Simulation summary

HISS predicts that BaSrMg4Ag6 [P6/mmm] has a computed band gap of 0.00 eV.
LDA+SOC gives CoMo3 [Immm] a net spin moment of 0.27 μ_B/atom.